Within r2SCAN + SOC, La2SnS5 (lanthanum tin sulfide) (Pbam, no. 55) (remark: The undoped crystal's own electrons and holes change the coefficient by 10 μV/K or more up to 10¹⁸ per cm³ at 300 K, up to 10¹⁹ at 600 K and up to 10²⁰ at 900 K, and the second set's often at heavier doping and lower temperature too. Those values, of which some even have their sign reversed, hang on the gap, and on giving electrons and holes the same relaxation time. r2SCAN usually makes a gap too narrow. HSE06 gives these bands a gap of 0.60 eV) is found to have a σ/τ (undoped, 300 K) of 0.027 ×10¹⁸ per Ω m s, a σ/τ (undoped, 600 K) of 0.50 ×10¹⁸ per Ω m s and a σ/τ (undoped, 900 K) of 1.6 ×10¹⁸ per Ω m s. Within r2SCAN + SOC, CaAg2F8 (calcium silver fluoride) (I422, no. 97) is found to have an undoped electrical conductivity over relaxation time along the a axis at 900 K of 0.00019 ×10¹⁸ per Ω m s and a σcc/τ at zero doping and T = 900 K of 0.00023 ×10¹⁸ per Ω m s. Within r2SCAN + SOC, W2SeS3 (P-6m2, no. 187) (remark: The undoped crystal's own electrons and holes change the coefficient by 10 μV/K or more up to 10¹⁸ per cm³ at 900 K, and the second set's often at heavier doping and lower temperature too. Those values hang on the gap, and on giving electrons and holes the same relaxation time. r2SCAN usually makes a gap too narrow. HSE06 gives these bands a gap of 1.14 eV) is found to have an undoped electrical conductivity over relaxation time along the a axis at 600 K of 0.0022 ×10¹⁸ per Ω m s and an undoped electrical conductivity over relaxation time along the a axis at 900 K of 0.064 ×10¹⁸ per Ω m s. AgZnInSe3 (silver zinc indium selenide) (Cm, no. 8) was studied in HSE06 + SOC, where its σ/τ (undoped, 600 K) equals 0.00065 ×10¹⁸ per Ω m s and its σ/τ (undoped, 900 K) equals 0.022 ×10¹⁸ per Ω m s.